Simulation summary

With DFT-HSE06, we obtain for a C atom (bonded to 1 C at 1.37 Å and 2 Si at 1.79 to 1.80 Å; bonded to the added C; 3.3 Å into the 4H-SiC from the interface at the Si face (0001) of 4H-SiC) at interstitial C (charge 0; spin moment 2 μB; 4.2 Å into the 4H-SiC from the interface at the Si face (0001) of 4H-SiC) in a stack of SiO2/4H-SiC structure with polar interfaces (remark: one small model of the interface) a ground-state IAO charge of C of -0.65 e. With DFT-r2SCAN, we obtain for B at the (11-22)[1-100] symmetric tilt grain boundary in hcp Ru (most stable site, one solute atom per 0.95 nm²) a nearest Ru neighbour distance from the B solute of 2.09 Å, a Bader charge of solute B of -0.12 e and a volume of the Voronoi polyhedron around the B solute of 8.9 Å^3. With PBEsol (partly with r2SCAN force constants) + T-matrix and Boltzmann transport, we obtain for the point defect Na_{i} in cubic boron monoarsenide (1×10²⁰ cm⁻³ of defects in the +1 charge state, neglecting phonon-carrier scattering) (remark: the same calculation in r2SCAN missed its lab check on dopants that give free carriers) a phonon thermal conductivity at 300 K with mean free paths limited to 20 nm by boundary scattering of 17.2 W m⁻¹ K⁻¹, a phonon thermal conductivity at 300 K with mean free paths limited to 100 nm by boundary scattering of 44.0 W m⁻¹ K⁻¹ and a phonon thermal conductivity at 300 K with mean free paths limited to 1000 nm by boundary scattering of 94.3 W m⁻¹ K⁻¹. With HISS + one-dimensional multiphonon theory with HSE06 coupling, we obtain for Pd on Si's site in alpha-quartz SiO2 (space group P3221) (net spin 2 μB at charge 0 and 1 μB at charge -1, in a metastable form at charge -1) (remark: the spin is unsure; a lower state was found; from an extrapolated curve; other routes probably dominate; such values missed their lab check badly, and real capture can be far faster) a hole trapping cross-section at 300 K, direct multiphonon mechanism, trap charge -1 before capture of 2.2e-22 cm². With DD-PBE0 on HSE06 geometries, we obtain for the point defect O_{i} in monoclinic hafnium(IV) oxide (q = -1, S = 1/2, approximately C1 symmetry) (remark: this charge is never the stable one) an integrated spin density summed over all Hf sites of -0.04 electrons and an integrated spin density summed over all O sites of 1.04 electrons. With ωB97M-V//ωB97X-D3(BJ), we obtain for the gas-phase dissociation InCl2(OSiH3)⁻ → InCl(OSiH3) + Cl⁻ (remark: not checked against measurements) a dissociation energy D_0 of 2.52 eV. Calculations on initially clean NiAl(110) after adsorption of 1.1 Cl atoms per nm² (0.92 nm^2 surface supercell) with rev-vdW-DF2//r2SCAN+rVV10 (remark: r2SCAN+rVV10 missed its lab check on level shifts) yield a vacuum level relative to the Fermi level of 4.86 eV and a work function shift with respect to the unmodified surface of -0.03 eV. With DFT-r2SCAN, we obtain for Ge (Fd-3m) with Sb on 0.463% of the Ge sites (2.0×10²⁰ cm⁻³) (periodic array of neutral dopants, at the undoped r2SCAN lattice, no spin-orbit coupling, conduction band edge taken at L) (remark: the same calculation in HSE06 missed its lab check) an optical bandgap increase with EF raised rigidly in the undoped host bands to give the same electron count of 0.300 eV, a m*_opt (undoped host, rigid bands, same electron concentration) of 0.135 m0 and an unscreened ħω_p (undoped host, rigid bands, same electron concentration) of 1.44 eV. Calculations on the aqueous cleavage of the Si-Si bond of Si(SiH3)F2-SiH3 (a cluster model of silicon) by water (helped by NH3) (3 further explicit waters, etchant at 1 mol/L, an alternative to the lowest path found, associative path) with ωB97M-V/SMD//B3LYP-D4 (remark: this method missed its lab check) yield an overall free-energy barrier ΔG‡ (25 °C, largest climb from the reactants or any earlier minimum) of 48.5 kJ mol⁻¹. Calculations on the point defect Li_{Mo} in 2H-moly disulfide (space group P63/mmc) with G₀W₀@r2SCAN + r2SCAN+rVV10 relaxation energies (remark: a charge may not be stable; a lower state may be missing; an unsure finite-size correction; a doubtful quasiparticle; not converged with the cell's size; not checked against measurements) yield an E(2-/3-) - E_VBM of 1.55 eV. Calculations on Rb2Sb4Zn5 (space group Cmcm) (structure optimized with r2SCAN, axes chosen so that c > a > b) with DFT-r2SCAN (remark: without dispersion, so weakly bound layers or chains may lie too far apart; its Fermi surface is small, so slight doping could change this greatly; it has a gap, or nearly one, in some functional, so may be no metal) yield a ρ₀λ product along a (constant mean free path approximation) of 411 ×10⁻¹⁶ Ω m², a ρλ along the b axis at constant λ of 940 ×10⁻¹⁶ Ω m², a ρ₀λ product along c (constant mean free path approximation) of 654 ×10⁻¹⁶ Ω m² and a ρλ (constant λ, from direction-averaged σ) of 597 ×10⁻¹⁶ Ω m². Calculations on CH3CH2CO on the (0001) surface of cobalt with rev-vdW-DF2 (remark: this method missed its lab check) yield an energy of formation from CH4(g), H2O(g) and H2(g) of 2.29 eV. Calculations on [100](001) slip in CoSi2 (cobalt disilicide) (space group Fm-3m) (slip between atomic layers 1.29 Å apart, 3% compression along the plane normal, energies as enthalpies at fixed normal stress) with RPBE on r2SCAN geometries (remark: not checked against measurements) yield an unstable stacking fault energy γ_usf with in-plane relaxation also allowed of 1925 mJ/m². With DFT-r2SCAN, we obtain for Ta (elemental tantalum) (space group Im-3m) (relaxed shear on the (112) plane in the [-1-11] direction at a fixed hydrostatic pressure of −2 GPa, stress and strain measured from equilibrium at that pressure) a volume strain εV under 1.4% applied shear strain of 0.0 %, a volume strain εV under 3.5% applied shear strain of 0.0 %, a volume strain εV under 7% applied shear strain of 0.1 %, a volume strain εV under 10.5% applied shear strain of 0.3 % and a volume strain εV under 14% applied shear strain of 0.6 %. Calculations on the reaction C2H5O* → C2H4 + O* + H* at a full inhibitor layer of ethanol (bound by EtOH + OH* → C2H5O* + H2O; 4.1 per nm²) on amorphous TiO2 with 4.1×10¹⁴ OH/cm² (simulation cell cross-section 1.46 nm²) with transition-state theory on r2SCAN+rVV10 (remark: this method missed its lab check on layers' densities and losses; one patch of a glass that a learned potential made) yield a kB T² d ln k_fwd/dT at 250 °C of 1.46 eV, a log10(A/s⁻¹) for the forward reaction at 250 °C of 12.3, a common logarithm of the forward-reaction rate coefficient in s⁻¹ at 250 °C of -1.8, a log10 of the backward rate constant (s⁻¹) at 250 °C of -1.0, a kB T² d ln k_des/dT for the gaseous product at 250 °C of 0.35 eV and a log10 of the prefactor of desorption of the gaseous product in s⁻¹ at 250 °C of 15.0. With optB88-vdW//rev-vdW-DF2, we obtain for the elementary step Ta(CH3OH)(CH3O)N(ad) → Ta(CH3O)N(ad) + CH3OH(ad) on ε-TaN(10-11) terminated by N atoms (remark: the same calculation in rev-vdW-DF2 missed its lab check; the barrier may be far too high, as the path may not begin at the reactant's lowest pose) an intrinsic activation energy of the surface step, from the adsorbed reactant of 0.76 eV.